{"formula": "O_3≡Si• defect near the interface of SiO2 on the polar faces of 4H-SiC", "case": "4.6 Å into the amorphous SiO2 from interface 1, the Si face, (0001), of 4H-SiC against SiO2, total charge 0, reaction: Si-H + H2S → Si-SH + H2", "xc": "RPBE", "remark": "one path at one site in one model; an end point may not be fully relaxed; the path dips below its end; the products have a lower arrangement; not checked against measurements", "final-state energy relative to the isolated neutral passivated site and gas-phase H2S [eV]": 0.78}
{"formula": "SiO2 on Si0.75Ge0.25(001) strained to the silicon lattice", "case": "Si dangling bond (backed by two Si and one Ge, a centre of the Pb family) near the interface, 0.9 Å into the Si0.75Ge0.25 from interface 1, total charge 0, reaction: Si-H + H2S → Si-SH + H2", "xc": "r²SCAN", "remark": "one path at one site in one model; the products have a lower arrangement; not checked against measurements", "final-state energy relative to the isolated neutral passivated site and gas-phase H2S [eV]": 0.87}
{"formula": "N_2O≡Si dangling bond near the Si(001)/Si4O5N2 interface", "case": "1.9 Å into the amorphous Si4O5N2 from interface 1, total charge 0, reaction: Si-H + H2S → Si-SH + H2", "xc": "r2SCAN+rVV10", "remark": "one path at one site in one model; an end point may not be fully relaxed; the products have a lower arrangement; not checked against measurements", "final-state energy relative to the isolated neutral passivated site and gas-phase H2S [eV]": -0.17}